Zn2NiSr2P3 [#194] by r²SCAN => states at the Fermi level 0.27 per eV per atom
FeCaSi [#129] by r²SCAN => states at the Fermi level 0.093 per eV per atom
TiTaGeC [P63mc] by r²SCAN => states at the Fermi level 0.47 per eV per atom
Au2NaCs2 [#15] by r²SCAN => states at the Fermi level 0.35 per eV per atom
Al3PdCa3 [#12] by r²SCAN => states at the Fermi level 0.54 per eV per atom
Al4AgSr2Si3 [#115] by r²SCAN => states at the Fermi level 0.31 per eV per atom
Pd8HfMg2 [#12] by r²SCAN => states at the Fermi level 0.46 per eV per atom
GaPt6Mn [#123] by r²SCAN => states at the Fermi level 0.80 per eV per atom
BiCuYb [#194] by r²SCAN => states at the Fermi level 0.24 per eV per atom
Rh3MnLa2Ge4 [#115] by r²SCAN => states at the Fermi level 0.60 per eV per atom
Al3Rh4Fe [#123] by r²SCAN => states at the Fermi level 0.25 per eV per atom
Zr5MoN6 [C2/m] by r²SCAN => states at the Fermi level 0.40 per eV per atom